Simulation summary

* zinc platinum oxide ZnPtO$_{2}$ (P4$_{1}$2$_{1}$2, no. 92): r²SCAN atomic volume 12.2 Å³ per atom
* iron fluoride FeF$_{3}$ (I4/mcm, no. 140): r²SCAN+U largest atom-resolved magnetic moment 4.08 μ_B, saturation magnetisation μ_0M_s 0.00 T, energy by which FM order is favored over the best competing order -161.9 meV per magnetic atom; vs experiment: FeF3 (R-3c): saturation magnetisation 0.004 T (300 K, weak net moment of antiferromagnet); FeF3 (pyrochlore, Fd-3m): ordered moment 3.32 μB (for Fe, neutron diffraction)
* scandium indium oxide ScIn$_{3}$O$_{3}$ (P$\bar{3}$, no. 147): r²SCAN atomic volume 16.6 Å³ per atom
* barium lanthanum tin nitride BaLaSn$_{2}$N$_{3}$ (P1, no. 1): r²SCAN largest atom-resolved magnetic moment 0.20 μ_B, saturation magnetisation μ_0M_s 0.00 T, absolute spin polarisation at the Fermi level 0.00 %, energy by which FM order is favored over the best competing order -9 meV per magnetic atom
* barium magnesium molybdenum oxide Ba$_{2}$MgMoO$_{6}$ (Fm$\bar{3}$m, no. 225): r²SCAN ρ 6.15 g/cc, ΔE vs. competing phases -38 meV per atom, E$_{coh}$ 5.73 eV/atom
* Ag4WO5 (P4212): HSE atomic volume 15.6 Å³ per atom
* strontium erbium ruthenium oxide Sr$_{2}$ErRuO$_{6}$ (P2$_{1}$/c, no. 14): r²SCAN bulk modulus B$_{0}$ 155 GPa
* Co-Ga compound Co$_{3}$Ga$_{4}$ (P4/mmm, no. 123): r²SCAN bulk modulus B$_{0}$ 137 GPa
* silver magnesium oxide Ag$_{2}$MgO$_{2}$ (P4$_{1}$2$_{1}$2, no. 92): PET-MAD, harmonic, on a structure that the potential relaxed and DFT didn't frequency of the softest zone-centre optic mode with a machine-learning interatomic potential (negative when imaginary) 50 cm⁻¹, highest zone-centre mode wavenumber from an ML force field neglecting LO/TO splitting 576 cm⁻¹, lowest phonon frequency at cell-doubling wavevectors from a machine-learning potential (negative if imaginary) 47 cm⁻¹, wavenumber of the largest imaginary mode from a machine-learned force field (written as negative, 0 if absent) 0 cm⁻¹, highest phonon frequency from a machine-learned interatomic potential 587 cm⁻¹, average phonon frequency from a machine-learning interatomic potential 275 cm⁻¹
* barium nickel nitride BaNi$_{2}$N$_{2}$ (I4/mcm, no. 140): r²SCAN ρ 5.74 g/cc, ΔE vs. competing phases 88 meV per atom, E$_{coh}$ 4.50 eV/atom, density of states at the Fermi level 0.32 per eV per atom
* BaZnTi2N4 (R-3m, no. 166): r²SCAN magnetic moment per atom 0.00 μB per atom
* TiV2O4 (Ama2): r²SCAN+U, by a search for non-collinear orders net moment μ$_{net}$ with unconstrained spin directions 0.00 μB per formula unit
* SrAu5Al2As (Pmma): r²SCAN ρ 11.19 g/cc, ΔE vs. competing phases 42 meV per atom, E$_{coh}$ 3.75 eV/atom, density of states at the Fermi level 0.27 per eV per atom
* Mn$_{5}$Si$_{3}$C(10$\bar{1}$2) surface (P6$_{3}$/mcm, no. 193): r²SCAN surface energy 1.80 J/m2
* CoMoOF5 (P1): r²SCAN+U+rVV10 calculated smallest valence-to-conduction band separation at the same k-point 2.61 eV
* zirconium titanium vanadium oxide ZrTiVO$_{6}$ (P2/c, no. 13): r²SCAN+U ρ 5.09 g/cc, ΔE vs. competing phases 7 meV per atom
* zirconium ruthenium oxide ZrRu$_{2}$O$_{6}$ (P2$_{1}$/c, no. 14): r²SCAN ρ 6.56 g/cc, ΔE vs. competing phases 51 meV per atom, E$_{coh}$ 5.92 eV/atom, density of states at the Fermi level 0.26 per eV per atom
* ruthenium tantalum oxide RuTaO$_{5}$ (P$\bar{1}$, no. 2): r²SCAN+rVV10 magnetic moment per atom 0.00 μB per atom
* chrysoberyl (Al$_{2}$BeO$_{4}$): r²SCAN shear elastic modulus 163 GPa, E-modulus 398 GPa; vs experiment: shear modulus 158.58 GPa (olivine, 298 K, Hill average from single-crystal constants, ultrasonic pulse), Young's modulus 470 GPa (chrysoberyl, single crystal, approximate value)
* full-Heusler TiFe$_{2}$Ge(210) surface (Fm$\bar{3}$m, no. 225), no spin: r²SCAN surface energy 3.02 J/m2
* YAl3S6 (P21/c): r²SCAN+rVV10 ρ 3.28 g/cc, ΔE vs. competing phases 13 meV per atom, E$_{coh}$ 4.95 eV/atom
* TcOsSrNaO$_{6}$ (R3, no. 146): HSE calculated smallest valence-to-conduction band separation at the same k-point 2.08 eV
* MgCr2C (P63/mmc), double counting: fixed, bands: pbesol, kelvin: 600: PBEsol+DMFT at 600 K with a fixed double counting, paramagnetic band gap of the paramagnetic state from DMFT 0.0 eV, m*/m$_{DFT}$ from DMFT 1.93, Sommerfeld parameter γ per f.u. in dynamical mean-field theory (DMFT) 32.8 mJ/(mol K²), maximum persistent local magnetic moment along one axis in the paramagnetic state (DMFT) 0.93 μ_B, largest single-axis instantaneous local moment from dynamical mean-field theory 2.22 μ_B
* CaSc2O4 (C2/m): HSE calculated smallest valence-to-conduction band separation at the same k-point 3.85 eV
* In$_{4}$CaNa$_{15}$O$_{9}$F$_{11}$ (Pm, no. 6): r²SCAN atomic volume 12.3 Å³ per atom
* Mn$_{4}$GeSe$_{2}$ (P$\bar{3}$m1, no. 164): r²SCAN ΔE$_{f}$ -0.57 eV/atom
* Mn-Ir-Cu compound Mn$_{3}$IrCu$_{2}$ (C2/m, no. 12): r²SCAN atomic volume 13.3 Å³ per atom
* spinel Si$_{3}$N$_{4}$: diffusion Monte Carlo on cohesion (with LDA's fixed nodes) DMC cohesive energy 5.90 eV/atom; vs experiment: Si3N4 (α, P31c): cohesive energy 3993.2 kJ/mol
* Zr2SiN4 (Pmma): r²SCAN ρ 5.33 g/cc, E$_{coh}$ 6.58 eV/atom, density of states at the Fermi level 0.097 per eV per atom
* radium bismuth oxide RaBiO$_{3}$ (R$\bar{3}$, no. 148): LAK magnetic moment per atom 0.00 μB per atom
* La-Ag-In compound La$_{2}$AgIn (Fm$\bar{3}$m, no. 225): PBEsol, harmonic PBEsol frequency of the lowest zone-center optical mode (imaginary given as negative) 51 cm⁻¹, highest zone-centre vibrational frequency in PBEsol neglecting LO–TO splitting 115 cm⁻¹, min ω$_{ph}$(q) over cell-doubling q (PBEsol, < 0 if imaginary) -36 cm⁻¹, largest imaginary phonon frequency from PBEsol (shown as negative, 0 if none) -36 cm⁻¹, maximum lattice vibrational frequency at the PBEsol level 123 cm⁻¹
* Cr-Fe-Co-Al compound CrFeCoAl (P4/nmm, no. 129): r²SCAN ρ 6.71 g/cc, ΔE vs. competing phases 147 meV per atom, E$_{coh}$ 4.25 eV/atom, density of states at the Fermi level 0.64 per eV per atom